Calculated properties

At the HSE06 level, SrYScTe4 (P2/m) shows a theoretical least direct gap of 1.02 eV and a theoretical band gap with spin-orbit coupling of 0.73 eV. At the HSE06 level, Cs2HfO3 (Cmcm) shows a theoretical least direct gap of 5.45 eV.